Compound & Symmetry & System & Theory & Remark & Result \\
\hline
bare Mo(110) & - & surface Mo atom (bonded to 10 Mo, and to Al of the adsorbate; level with the adsorbate-free surface's top heavy atom; one of 2 alike) beside the adsorbed product of the step AlMe2* → AlMe* + Me* (earlier: AlMe3 monomer dissociates at its bond to Me), coverage 0.89 per nm² & r2SCAN ΔSCF on r2SCAN+rVV10 geometries & its lab check passed, but had no case like this; the product may have lower forms & Mo 3d5/2 core-electron binding energy (CEBE) from E$_F$ on a scale anchored to one measured line 227.53 eV; Mo 3d5/2 chemical shift referenced to the substrate's own Mo 3d5/2 line -0.37 eV; initial-state Mo 3d5/2 chemical shift referenced to the substrate signal -0.33 eV; Mo 3d5/2 final-state shift vs. the substrate line -0.04 eV \\
bare Ru(0001) & - & reaction AlCl3 → AlCl2* + Cl* at a full inhibitor layer of aniline (bound by aniline → C6H6N* + ½ H2; 1.9 per nm²), 1.57 nm² cell, gas at 10 Pa & transition-state theory on r2SCAN+rVV10 & not checked against measurements; an unconfirmed saddle; with estimated vibrations & Arrhenius activation energy of the reaction from the adsorbed state at 250 °C 0.20 eV; log10(ν / s⁻¹) of the reaction out of the adsorbed state at 250 °C 13.1; common logarithm of the forward reaction rate coefficient (per second, from the adsorbed state) at 250 °C 11.1; log10 of the reverse rate constant in s⁻¹ at 250 °C 0.6; log10 of the reaction probability at 250 °C 0.0 \\
β-Si$_3$N$_4$(0001) functionalized with NH$_2$ at 6.0/nm² and NH at 6.0/nm² & - & band of the twist of NH2 bonded to two Si (mixed with the Mo-N stretch of N bonded to Mo and Si; one mode per cell) at the reacting site before the step N-MoF5* + N2H4 → N-MoF4(NHNH2)* + HF (earlier: MoF6 binds at N-H and loses F as HF; one surface proton had also moved), 1.5 nm² cell & rev-vdW-DF2 & not checked against measurements & I$_{IR}$ per cell (E ⊥ surface) 13 km/mol \\
adsorbed W cluster of size n = 2 on W(110) & - & lowest flat-lying form & r2SCAN+rVV10 & - & minimum intra-cluster W-W bond length 2.51 Å; closest contact with a surface W atom 2.45 Å; q$_B$(cluster) -0.33 e; net Hirshfeld spin moment of the cluster 0.0 μ_B; adhesion energy relative to the free cluster frozen in its supported geometry (positive = bound) 11.14 eV \\
the product complex of the gas-phase ligand exchange SnCl4 + AlH3 → SnHCl3 + AlH2Cl & - & singlet & ωB97M-V//ωB97X-D3(BJ) & not checked against measurements & relative enthalpy at 298 K (vs. separated reactants) -141.6 kJ mol⁻¹ \\
methylated amorphous SiO$_2$ with 2.8 × 10¹⁴ Si-CH$_3$/cm² and 1.4 × 10¹⁴ OH/cm² (SiOCH model) & - & reaction [C2H3O2]* + Ru(acac)3 → acac* + [C2H3O2]Ru(acac)2 (Ru(acac)3 = tris(acetylacetonato)ruthenium) at a full inhibitor layer of acetic acid (bound by AcOH + OH* → C2H3O2* + H2O; 0.7 per nm²), 1.45 nm² cell, gas at 10 Pa & transition-state theory on rev-vdW-DF2//r2SCAN+rVV10 & not checked against measurements; a higher saddle may lie on the way; an unconfirmed saddle; crowded by its periodic images; one patch of a glass that a learned potential made; the by-product is still bonded; the slab may have a lower form; with estimated vibrations & log10 of the net turnover frequency in s⁻¹ at 150 °C, neglecting competing reactions -24.2; log10 of the net turnover frequency in s⁻¹ at 250 °C, neglecting competing reactions -20.6; log10 of the net turnover frequency in s⁻¹ at 350 °C, neglecting competing reactions -18.0 \\
reactant complex of the gas-phase reaction Hf(CH3)2Cp2 + SiF(OH)(OSiH3)2 → Hf(OSiF(OSiH3)2)(CH3)Cp2 + CH4 & - & singlet; second reactant: a molecular model of a silanol beside a fluoride; surface modeled: silica & PW6B95-D3(BJ)//ωB97X-D3(BJ) & not checked against measurements & relative enthalpy at 298 K (vs. separated reactants) -29.3 kJ mol⁻¹ \\
T-phase (P42/nmc) ZrO$_2$ (101) film with 6 layers of metal ions and vacuum on both sides & - & indexed on a 3.6 × 3.6 × 5.2 Å cell, bare, doped with 1 La for Zr and 1 interstitial H per 45 Å² cell, dopants in the outermost cation layer & LDA on r2SCAN+rVV10 geometries & the same calculation in r2SCAN+rVV10 missed its lab check & ΔE$_{seg}$ referenced to the film's central layers (negative if exothermic) -2.647 eV per La \\
N(CH$_3$)$_2$ on Si-terminated TaSi$_2$(10-12) & - & - & optB88-vdW//rev-vdW-DF2 & the same calculation in rev-vdW-DF2 missed its lab check & ΔE$_f$ (vs. CH$_4$(g), NH$_3$(g), H$_2$(g)) 0.56 eV \\
encounter complex for gas-phase conversion of MoOCl$_3$ and SiH(CH$_3$)$_3$ into MoH(O)Cl$_2$ and SiCl(CH$_3$)$_3$ by ligand exchange & - & doublet & PBE0-D3(BJ)//ωB97X-D3(BJ) & not checked against measurements & relative enthalpy at 298 K (vs. separated reactants) -56.6 kJ mol⁻¹ \\
bilayer of a-Al$_2$O$_3$ on top of a-Si$_3$N$_4$ & - & Si atom (bonded to 3 N at 1.67 to 1.73 Å and 1 O at 1.77 Å; at the interface) in a stack & PBEsol ΔSCF on HSE06 geometries & atoms' shifts narrowly missed their lab check; one small model of the interface; the frozen core made Si's shifts 12% too large in test molecules & Si 2p BE shift (reference: mean peak position inside the amorphous Si$_3$N$_4$ film) 0.92 eV; initial-state Si 2p core-level shift with respect to the average line position inside the a-Si$_3$N$_4$ 0.73 eV; final-state contribution to the Si 2p core-level shift relative to the mean line inside the amorphous Si$_3$N$_4$ 0.19 eV \\
a-InGaZnO (In:Ga:Zn = 10:1:1) & - & Ga atom (bonded to 5 O; 3.34 Å from the defect) at interstitial H (charge -1; as H on metal; nearest metals In at 1.8 Å, In at 1.9 Å, Ga at 3.1 Å, Ga at 3.3 Å and In at 3.3 Å) & HSE06 on r2SCAN geometries & such values missed their lab check; a learned potential made the glass; usually not the lowest form at this charge; includes a lasting rearrangement of the glass & ⁷¹Ga quadrupolar coupling constant C_Q 21.8 MHz \\
tetragonal P42/nmc HfO$_2$ with Ca substituting 3.12% of the cation sites and charge-compensating vacancies on 1.56% of the O sites & - & clamped to the polar phase's (111) plane at -2% biaxial strain, in its own lowest orientation, one quasi-random Hf31CaO63 cell & r2SCAN+rVV10 & the tetragonal cell is distorted, and is tetragonal only on average & average Z*$_{Born}$(Ca) 2.54 e; average Z*$_{Born}$(Hf) 5.08 e; average Z*$_{Born}$(O) -2.54 e \\
H-covered AlN(0001) & - & reaction Ga(CH3)3(g) + H* → Ga(CH3)2* + CH4(g) (exchange with a surface group; the molecule's C atom bonds to the surface group's H atom, and the rest of the molecule stays on the surface) at a surface Al atom, H on three top atoms in four, 1.00 nm² cell & RPBE//r2SCAN+rVV10 & not checked against measurements; other bonds change too & energy barrier measured from the start of the path 2.92 eV; apparent barrier referenced to separated reactants 2.12 eV \\
Si-terminated ZrSi$_2$(021) surface with one Si atom at 0.4 Å depth replaced by I & - & axes c < a < b, I relaxes off the site & RPBE on rescaled rev-vdW-DF2 geometries & the same calculation in rev-vdW-DF2 missed its lab check on pure metals & I-for-Si substitutional energy with μ(I) = E(HI, gas) − ½E(H$_2$, gas) and μ(Si) = E(solid Si) per atom -1.06 eV; energy of the impurity at this site relative to the same kind of site 5.3 Å deep (negative means more stable here) -3.67 eV \\
diamond (C) & - & substitutional F, neutral, 1 unpaired electron & HSE06 (partly with r2SCAN force constants) + T-matrix and Boltzmann transport & the same calculation in r2SCAN missed its lab check; leaves out scattering by the defect's spin or reorientation; from a small supercell, whose images affect the defect strongly & 300 K lattice thermal conductivity at a defect density of 1E17 cm-3 2600 W/(m·K); phonon thermal conductivity at 300 K and a defect density of 1 × 10¹⁸ cm⁻³ 2440 W/(m·K); 300 K lattice thermal conductivity at a defect density of 1E19 cm-3 1710 W/(m·K); lattice thermal conductivity κ$_L$ (300 K, 1e20 defects/cm³) 723 W/(m·K); κ$_L$ at 300 K with 1 × 10²¹ defects/cm³ 264 W/(m·K) \\
hexagonal LaRh$_3$Ga$_2$ & P6/mmm, hexagonal & r2SCAN structure & HSE06 + Boltzmann transport with a constant mean free path & the same calculation in r2SCAN missed its lab check; may not be converged; so anisotropic that a polycrystal's value can lie far from the mean & weak-field ordinary Hall coefficient at 295 K with the magnetic field along the a axis -0.442 ×10⁻¹⁰ m³/C; low-field ordinary R$_H$ (295 K, H ∥ c) 9.58 ×10⁻¹⁰ m³/C; ordinary Hall effect (OHE) coefficient averaged over orientations at 295 K (weak field, negative for electrons) 2.90 ×10⁻¹⁰ m³/C \\
gaseous SiMe2(dmae) & - & name: (2-dimethylaminoethoxo)dimethylsilicon & ωB97M-V//ωB97X-D3(BJ) & not checked against measurements & adiabatic ionization energy 3.69 eV \\
non-crystalline SiBCN with 8 atom % H (represented by Si$_{28}$B$_{24}$N$_{54}$C$_8$H$_{10}$) & - & reaction Si-C + H2O → Si-OH + H-C of one molecule with one Si-C bond, at one 1.82 Å bond picked for a low transition state, with the attacked Si bonded to 3 N and 1 C, and the leaving C to 1 B and 2 Si at angles of 106° and 133° to the bond & rev-vdW-DF2 on r2SCAN+rVV10 geometries & barely checked against measurements; the glass is a bond-switching model; other bonds change too; this glass's gap and easiest reactions may be those of defects; probably about 0.2 eV too low, to judge by coupled cluster on molecules; the attacked bond doesn't fully break; counted from a lower form of the glass & energy of the transition state with respect to the separated reactants (free molecule and glass) 0.04 eV \\
fluorinated wurtzite ZnO(10-10), with 11.9 F per nm² & - & surface O atom (bonded to 3 Zn; 1.8 Å below the surface's top heavy atom; one of 4 alike) & r2SCAN on r2SCAN+rVV10 geometries & the surface is metastable, as it has a lower form & Bader atomic charge q(O) in the electronic ground state -1.22 e; Bader charge of O with the core hole (hole charge included) -0.75 e \\
surface step C$_2$H$_2$* + O* → CHC* + OH* on the (111) face of platinum & - & - & RPBE//rev-vdW-DF2 & - & E$_{TS}$ − E$_{IS}$, with the reactants adsorbed separately as the initial state 1.44 eV \\
amorphous-phase InGaZnO$_4$ & - & In atom (bonded to 5 O; to 6 O without the defect; 2.50 Å from the defect) at an O vacancy holding two H (charge +2; as one H on metal and a hydroxyl; the missing O was bonded to 3 In and 1 Zn; nearest metals Zn at 1.7 Å, In at 2.2 Å, In at 2.3 Å, In at 2.5 Å and Zn at 3.0 Å) & HSE06 on r2SCAN geometries & such values missed their lab check, which had only other elements; a learned potential made the glass & ¹¹⁵In quadrupolar coupling constant C_Q 193 MHz \\
tetragonal (P42/nmc) ZrO2 with Al on 12.5% of the cation sites and F on 6.25% of the anion sites & - & stress-free, one quasi-random Zr28Al4O60F4 cell & r²SCAN & not checked against measurements & shortest lattice parameter of the pseudocubic cell 5.046 Å; middle pseudocubic lattice parameter 5.079 Å; longest edge of the pseudocubic cell 5.241 Å \\
bare CoSi2(111), ending in a Si-Co-Si trilayer & - & surface Co atom (bonded to 7 Si, and to S of the adsorbate; 0.3 Å below the adsorbate-free surface's top heavy atom) beside intact adsorbed MeSH, coverage 0.91 per nm² & r2SCAN ΔSCF on r2SCAN+rVV10 geometries & its lab check passed, but had no case like this; its calibration, in a metal, may not carry over & Co 2p3/2 core-electron binding energy (CEBE) from E$_F$ on a scale anchored to one measured line 778.40 eV \\